Simulation summary

* moganite-type aluminium orthophosphate (No. 13): DFT-r2SCAN computed band gap 6.53 eV [expt.: AlPO4 (phase not stated): optical gap = 8.1 eV]
* CuS4SbTl2 (No. 82): DFT-HSE06 computed band gap 1.57 eV
* SrSn5Te6 (strontium tin telluride) (No. 12): DFT-HSE06 computed band gap 0.67 eV
* AsTe4Y5 (No. 139): DFT-HSE06 computed band gap 0.00 eV
* MoMnB2 (molybdenum manganese boride) (No. 38): DFT-r2SCAN computed band gap 0.00 eV
* Al2(SO4)(OH)3Cl·6H2O (C2/c): DFT-HSE06 computed band gap 7.35 eV
* UCrGa2 (P21/m): DFT-HSE06 computed band gap 0.00 eV
* cupric molybdate (No. 2): DFT-HSE06 computed band gap 3.43 eV
* MgAl4O7 (magnesium aluminum oxide) (No. 15): DFT-HSE06 computed band gap 6.17 eV
* dolomite-type B2O6SnSr (No. 148): DFT-HSE06 computed band gap 5.77 eV
* AsPPd2Sr (No. 139): DFT-HSE06 computed band gap 0.00 eV
* Co2FeS4 (cobalt iron sulfide) (No. 91): DFT-r2SCAN computed band gap 0.00 eV